Computed values

formula	symmetry	system	experiment	method	result
pyrite-type platinum dinitride	-	-	-	HSE06	calculated widest gap near the Fermi level 2.427 eV; calculated gap between filled and empty levels 2.427 eV
tin monotelluride	Pnma, #62	-	SnTe (Fm-3m): band gap = 0.18 eV	TASK	calculated widest gap near the Fermi level 0.705 eV; calculated gap between filled and empty levels 0.705 eV
Cd4Hg3Te7	P1	-	-	mBJ	calculated widest gap near the Fermi level 0.850 eV; calculated gap between filled and empty levels 0.850 eV
Cd1 Hg3 Se3 Te1	R3m, #160	Bi$_{\mathrm{Hg}}$, 1 of 12 replaced	-	HSE06	calculated widest gap near the Fermi level 0.665 eV; calculated gap between filled and empty levels 0.000 eV
pyrite-type SiN$_2$	-	Ag$_{\mathrm{Si}}$, 1 of 16 replaced	-	SOGGA	calculated widest gap near the Fermi level 3.128 eV; calculated gap between filled and empty levels 0.000 eV
Cd1 Mg2 O4 Zn1	P4/mmm, #123	-	-	MGGAC	calculated widest gap near the Fermi level 1.469 eV; calculated gap between filled and empty levels 1.469 eV
SrBeF4	P21/c	Li substituting for Be, 1 in 8	-	HSE06	calculated widest gap near the Fermi level 6.248 eV; calculated gap between filled and empty levels 2.916 eV; net spin moment of the cell 1 μB; largest spin moment on one atom 0.545 μB
In3Ga4P5As2	Cm	-	-	r²SCAN	calculated widest gap near the Fermi level 0.702 eV; calculated gap between filled and empty levels 0.702 eV